Computed values

According to r²SCAN, ReRuOsIr (No. 38) has a shear modulus of 245 GPa and a Young's modulus of elasticity of 608 GPa.

According to r²SCAN, Fe6SeO12 (No. 148) has a shear modulus of 75 GPa and a Young's modulus of elasticity of 200 GPa.